Compound; Space group; System; Theory; Remark; Result
oxygen vacancy occupied by one hydrogen atom in amorphous InGaZnO4 (quench rate 3 K/ps); -; -; HSE06 (relaxed in HSE06); "a learned potential made the glass; not checked against measurements; leaves out levels buried in the valence band; some of its traps are shallow in r2SCAN, and may ionise in a larger cell"; SD over sites of the filled KS defect level, q = -1 0.28 eV
SiMe2(NMe2)2 adsorbed on bare Ir(111); -; coverage 0.98 per nm², intact; r2SCAN+rVV10; -; "surface deformation energy 0.28 eV; E(adsorbate in adsorbed geometry) − E(relaxed free adsorbate) 0.85 eV; interaction energy of the deformed adsorbate and surface -3.18 eV; nonlocal correlation contribution to the adsorption energy (dispersion) -1.10 eV"
ZnPd5P; P4/mmm; monocrystalline, zero surface specularity, mean over crystallographic orientations; PBEsol + a Boltzmann size-effect model; "not checked against measurements; its bulk resistivity comes from a calculation that missed its lab check"; "square-wire resistivity at 295 K and 5 nm linewidth 44.7 μΩ-cm; square-wire resistivity at 295 K and 10 nm linewidth 29.1 μΩ-cm; square-wire resistivity at 295 K and 20 nm linewidth 21.2 μΩ-cm; square-wire resistivity at 295 K and 50 nm linewidth 16.5 μΩ-cm"
(0001)-oriented α-Al2O3 with a hydroxylated surface (15.3 bridging OH sites/nm²); -; "loss peak (mostly the O-H stretch of hydrogen-bonded OH bonded to two Al and Hf; the higher in wavenumber of 2 such) in the infrared difference spectrum (after less before, reacting groups only, field normal to the surface, 20 cm-1 line width) of the step O-HfCl3* + H2O → O-HfCl2(OH)* + HCl (earlier: HfCl4 binds at O-H and loses Cl as HCl), 1.4 nm² per periodic cell"; r2SCAN+rVV10; "such values missed their lab check in r2SCAN+rVV10; the product may have lower forms"; harmonic frequency ω 3402 cm^-1
single W adatom on uncoated GaN(10-10); -; adsorbed without reacting with the surface; rev-vdW-DF2; the same calculation in r2SCAN+rVV10 missed its lab check; energy released on adsorbing a free atom from vacuum (positive if exothermic) 4.96 eV
an N dangling bond (backed by three Ga) near the interface of Al2O3 on GaN(0001); -; 1.1 Å into the GaN from interface 2, the N face, (000-1), of GaN against Al2O3, total charge 0, reaction: among the atoms of N• + H2, a step that breaks N-H and forms N-H; HSE06; "one path at one site in one model; the dangling bond's spin starts on another atom; not checked against measurements"; "energy of the reaction-path starting point relative to the neutral dangling bond and H2 at infinite separation 0.27 eV; final-state energy, E_FS, with the bare neutral dangling bond and H2 in the gas phase as the energy zero 0.27 eV; reaction energy referenced to isolated reactants, with the products fully separated -0.29 eV"
amorphous Ga2O3; -; "Ga atom (bonded to 4 O and 1 H; to 5 O without the defect; 1.92 Å from the defect) at an O vacancy holding two H (charge +2; as one H on metal and a hydroxyl; the missing O was bonded to 4 Ga; nearest metals Ga at 1.8 Å, Ga at 2.1 Å, Ga at 2.2 Å, Ga at 2.4 Å and Ga at 3.3 Å)"; r²SCAN; "such values missed their lab check; a learned potential made the glass"; "⁷¹Ga quadrupolar coupling constant C_Q 15.8 MHz; EFG asymmetry parameter η 0.60"
loss of one H atom from adsorbed AlH2Br to the surface, forming AlHBr* and H*, on Al-terminated Al3Ta(110); -; -; harmonic transition-state theory on optB88-vdW//rev-vdW-DF2; the same calculation in rev-vdW-DF2 missed its lab check on barriers; "log10(k_f/s⁻¹) at 200 °C 6.1; log10(k_f/s⁻¹) at 300 °C 7.4; log10(k_f/s⁻¹) at 400 °C 8.4; log10 of the reaction probability per incident gas molecule at 300 °C 0.0"
gas-phase reaction Si3H8 + NH3 → SiH(SiH3)2(NH2) + H2; -; -; transition-state theory on r2SCAN-D4//PBE0-D3(BJ); "not checked against measurements; the barrier from the reactants' complex may be much higher"; "log10 of the rate per molecule in s⁻¹ at a co-reactant partial pressure of 100 Pa and 200 °C -13.5; log10 of the rate per molecule in s⁻¹ at a co-reactant partial pressure of 100 Pa and 300 °C -10.7; log10 of the rate per molecule in s⁻¹ at a co-reactant partial pressure of 100 Pa and 400 °C -8.7"
wurtzite-type CoO(0001) surface with a bridging OH coverage of 5.7 nm⁻² (model of the native oxide of Co); -; "HfCl4 adsorbed on a full inhibitor layer of butanethiol (bound by BuSH + OH* → C4H9S* + H2O; 5.7 per nm²), less one molecule per cell,, in-plane cell area 1.40 nm²"; rev-vdW-DF2//r2SCAN+rVV10; "not checked against measurements; includes a rearrangement of the surface; this method nearly closes the oxide's gap"; ΔE_ads for the molecularly adsorbed state (negative = stable) -0.59 eV
Ce-alloyed polar Pca2₁ HfO2 with Ce on 18.8% of cation sites; -; stress-free, Hf26Ce6O64 SQS supercell, one configuration; LDA; not checked against measurements; "K_VRH 233 GPa; shear modulus G (VRH) 102 GPa"
clean (100)-oriented TiN surface; -; "surface Ti atom (bonded to 5 N, and to N of the adsorbate; 0.1 Å below the adsorbate-free surface's top heavy atom) beside intact adsorbed trisilylamine, adsorbed at an areal density of 0.86/nm²"; RPBE ΔSCF on r2SCAN+rVV10 geometries; "its lab check passed, but had no case like this; at best metastable, as a reacted form is lower"; ΔBE(Ti 2p3/2) vs. the substrate peak -0.09 eV